HSE06 on r²SCAN geometries run on amorphous phase of InGaZnO4 (3 K/ps quench), O atom (bonded to 1 Ga and 2 Zn; 3.22 Å from the defect) at an O vacancy (charge +2; the missing O was bonded to 1 In and 2 Ga; nearest metals Ga at 2.2 Å, In at 2.5 Å, Ga at 2.7 Å, Ga at 3.2 Å and In at 3.7 Å) (remark: such values missed their lab check; a learned potential made the glass; includes a lasting rearrangement of the glass) finished: NQCC C_Q for ¹⁷O = 3.53 MHz